At the r²SCAN on HSE06 geometries level, Br replacing O in monoclinic Ga<sub>2</sub>O<sub>3</sub> (charge +2, spin 1/2, on the O site with 3 Ga at a mean 1.91 Å, about C1 symmetry, nucleus: Ga with 6 O at 1.92 to 2.16 Å, 2.16 Å from the atom with the most spin) (remark: this charge is never the stable one) shows a ⁶⁹Ga quadrupole coupling constant of 21.4 MHz and a Voronoi atomic spin population ρ of -0.001 electrons.